Computed values

1. SiO2(101) surface (α-cristobalite) bearing 4.9 OH/nm² as single silanols, reaction O-Co(iPr-amd)* + H2 → O-CoH* + HiPr-amd (co-reactant's ligand exchange; following O-H* + Co(iPr-amd)2 → O-Co(iPr-amd)* + HiPr-amd; the grafted Co is bonded to one O and one OH of the surface; iPr-amd = N,N'-diisopropylacetamidinato), periodic surface cell, 1.63 nm²: r2SCAN+rVV10 (remark: this method missed its lab check on barriers; the reference surface isn't in its lowest form; the reference surface relaxed to a lower form) activation barrier relative to the adsorbed state 0.46 eV, apparent barrier referenced to separated reactants 0.41 eV, reverse activation barrier measured from the adsorbed final state 0.59 eV, overall energy barrier including desorption (largest rise from any state to a later one) 1.86 eV